{"compound": "Bi2Ge3O9", "space_group": "P63/m", "system": "Ga substituting for Ge, 1 in 6", "method": "LDA", "remark": "doubtful", "total spin moment per cell [μB]": 0.374, "largest on-site spin moment [μB]": 0.033}
{"compound": "In5Sn6 (110) surface", "space_group": "C2/m, No. 12", "system": "5.4 Å slab", "method": "LDA", "remark": "doubtful: it includes the strain energy of another functional's geometry", "surface energy σ [J/m^2]": 0.46}
{"compound": "ordered Ga0.2Al0.8P0.4Sb0.6 (010) surface", "space_group": "Cm, No. 8", "system": "6.2 Å slab", "method": "PBEsol", "E_vac − E_VBM [eV]": 5.13}
{"compound": "MnIr2Al4", "system": "(0001) thin film, film thickness ~13 Å, plane indexed on the ordered lattice", "method": "PBEsol", "vacuum work function [eV]": 4.20}
{"compound": "Sc8As4S3", "space_group": "C2/m, No. 12", "system": "zirconium-for-scandium substitution (Zr_Sc) (next to 2 As and 3 S), substitution level 1/16", "method": "MS-PBEl", "density of states within about 0.4 eV of the Fermi energy [states/eV per atom]": 0.393}
{"compound": "Ag8In2Sn (001) surface", "space_group": "C2/m, No. 12", "system": "12.7 Å slab", "method": "HSE06", "density of states within about 0.2 eV of the Fermi energy [states/eV per atom]": 0.292}
{"compound": "BaH2TeO2F4", "space_group": "Pmn21", "system": "(100) surface, 4.1 Å film", "method": "r2SCAN", "E_vac − E_VBM [eV]": 7.07}
{"compound": "Ni3Sb2As2", "space_group": "P21/c, No. 14", "method": "PBEsol", "bulk elastic modulus [GPa]": 119}
{"compound": "TiTa2NbMo4", "space_group": "R-3m, No. 166", "system": "neutral niobium vacancy (V_Nb), 32 atoms/cell", "method": "HSE03", "density of states within about 0.4 eV of the Fermi energy [states/eV per atom]": 0.806}
{"compound": "Mg2Rh3In", "space_group": "Cmmm, No. 65", "system": "neutral indium vacancy (V_In), supercell size: 54 atoms, reference: pure elements", "method": "HSE06", "remark": "doubtful: it includes the strain energy of another functional's geometry", "formation energy E_f [eV]": 4.51}
{"compound": "6R-TaSe2", "space_group": "R3m, No. 160", "method": "HSE06", "density of states within about 0.4 eV of the Fermi energy [states/eV per atom]": 0.461}
{"compound": "BaCaAsF", "system": "(101) thin film, film thickness ~8 Å, plane indexed on the ordered lattice", "method": "PBEsol", "E_vac − E_VBM [eV]": 3.45}
{"compound": "HfCoGe (100) surface", "space_group": "Pnma, No. 62", "system": "12.8 Å slab", "method": "r2SCAN", "density of states within about 0.2 eV of the Fermi energy [states/eV per atom]": 0.637}
{"compound": "Ag3La2GaO6", "space_group": "C2/m, No. 12", "method": "HSE06", "cell volume per atom [Å3/atom]": 16.7}
{"compound": "Ru3IrS8", "space_group": "R-3, No. 148", "method": "revTPSS", "remark": "doubtful: it includes the strain energy of another functional's geometry", "formation energy per atom [eV atom⁻¹]": -0.46}
{"compound": "Ba6Ag5Ga", "space_group": "C2/m, No. 12", "system": "neutral silver vacancy (V_Ag) (site 1 of 3), supercell size: 24 atoms, reference: pure elements", "method": "r2SCAN", "formation energy E_f [eV]": 0.44}
{"compound": "UMn4P2 (100) surface", "space_group": "P42/mnm, No. 136", "system": "10.4 Å slab", "method": "PET-OMat-S (machine-learned potential)", "surface energy σ [J/m^2]": 2.29}
{"compound": "InGeI3", "space_group": "Cmcm, No. 63", "system": "lead-for-indium substitution (Pb_In), substitution level 1/6", "method": "vdW-DF2", "remark": "doubtful", "total spin moment per cell [μB]": 0.003, "largest on-site spin moment [μB]": 0.000}
{"compound": "Hf4Cr2CN5", "space_group": "P-3m1", "system": "neutral Hf vacancy (next to 3 C and 3 N), 48-atom cell, from the pure elements", "method": "PBEsol", "formation energy E_f [eV]": 5.01}
{"compound": "HfTi2Sb", "system": "(001) thin film, film thickness ~8 Å, plane indexed on the ordered lattice", "method": "HISS", "density of states within about 0.2 eV of the Fermi energy [states/eV per atom]": 0.673}
{"compound": "Rh2Ni3", "space_group": "R-3m", "system": "(10-11) surface, 8.9 Å film", "method": "r2SCAN", "mean NN distance [Å]": 2.468, "slab thickness d between the centres of the outermost atoms [Å]": 8.426, "minimum interatomic distance [Å]": 2.377}
{"compound": "post-titanite CaGe2O5", "system": "arsenic-for-oxygen substitution (As_O) (site 1 of 4), substitution level 1/20", "method": "r²SCAN0", "remark": "doubtful", "theoretical widest gap in the density of states around EF [eV]": 2.066}
{"compound": "GeSiC", "space_group": "I41md, No. 109", "method": "LDA", "remark": "doubtful: it includes the strain energy of another functional's geometry", "formation energy per atom [eV atom⁻¹]": 0.41}
{"compound": "LaZrGe", "space_group": "P4/nmm, No. 129", "system": "neutral lanthanum self-interstitial (La_i), 24 atoms/cell", "method": "r²SCAN+D3(BJ)+SOC", "density of states within about 0.4 eV of the Fermi energy [states/eV per atom]": 0.863}
{"compound": "Ti2TaMo3 (110) surface", "space_group": "P4mm, No. 99", "system": "6.7 Å slab", "method": "r2SCAN", "mean NN distance [Å]": 2.646, "slab thickness d between the centres of the outermost atoms [Å]": 4.495, "minimum interatomic distance [Å]": 2.576}
{"compound": "TaSiC2", "space_group": "Cm, No. 8", "method": "r2SCAN", "formation energy per atom [eV atom⁻¹]": -0.07}
{"compound": "Pb5SnS4Se2", "space_group": "P-3m1, No. 164", "method": "PBEsol", "remark": "without LO-TO splitting", "highest phonon wavenumber at q = 0 (without LO–TO splitting) [cm-1]": 226}
{"compound": "baddeleyite-type TaNO", "system": "chromium-for-tantalum substitution (Cr_Ta), substitution level 1/8", "method": "HSE06", "a-axis lattice constant [Å]": 4.951, "b-axis length [Å]": 4.992, "c-axis lattice parameter [Å]": 5.125, "average bond length at the dopant site (7 nearest neighbors) [Å]": 2.020, "lattice volume change on a per-atom basis [%]": -1.899}
{"compound": "ordered Hf2.5Ti0.5Rh2 (101) surface", "space_group": "P4/mmm, No. 123", "system": "9.6 Å slab", "method": "r²SCAN+SOC", "remark": "doubtful: it includes the strain energy of another functional's geometry", "surface energy σ [J/m^2]": 2.39}
{"compound": "LiZrRhPb", "space_group": "F-43m, No. 216", "method": "LDA", "remark": "doubtful: it includes the strain energy of another functional's geometry", "formation energy per atom [eV atom⁻¹]": -0.60}
{"compound": "WPd2Pt", "space_group": "Fmmm, No. 69", "method": "SOGGA", "theoretical bandgap energy [eV]": 0.00}
{"compound": "LaTi2FeO6", "space_group": "R3, No. 146", "system": "neutral titanium on the lanthanum site (Ti_La), 40 atoms/cell", "method": "optB88-vdW", "density of states within about 0.4 eV of the Fermi energy [states/eV per atom]": 0.473, "DOS spin polarization near EF [%]": -67.57, "total spin moment per cell [μB]": 13, "largest on-site spin moment [μB]": 3.478}